Simulation summary

DFT (LDA) gives BaTaSbO6 (P312, trigonal) a mean atomic volume of 15.2 Å^3/atom.
DD-RSH-CAM gives a substitutional N impurity at the O site (next to 2 Nb) in K3Nb2BiO9 (P-3m1, trigonal) (substituted fraction x = 1/18) a calculated largest energy gap near the Fermi level of 1.247 eV, a calculated gap between the highest occupied and lowest unoccupied levels of 0.000 eV, a M_tot per cell of 1 μB and a largest atomic spin magnetic moment of 0.728 μB.
DFT (r2SCAN) predicts that a substitutional Pd impurity at the Ni site (site 3 of 3) in Pt6Ni5P (Immm, orthorhombic) (dopant: Pd, 6.67%) has a near-Fermi-level density of states (DOS, window half-width ≈ 0.4 eV) of 0.872 states/eV per atom, a spin polarisation near the Fermi level of -57.49 %, a M_tot per cell of 16.11 μB and a largest atomic spin magnetic moment of 1.089 μB.
r2SCAN+rVV10 gives Sb4TeSe5 (Cm, monoclinic) (remark: doubtful: the gap is so narrow that the bands may be inverted) an effective mass of electrons of 0.41 mₑ.